Simulation summary

At the DFT-LDA level, In2P2S2TeSe5 in P1 (remark: doubtful: it includes the strain energy of another functional's geometry) shows an energy of mixing from InPSSe3 and InPSTe3 in the P1 structure of 7.251 meV/atom.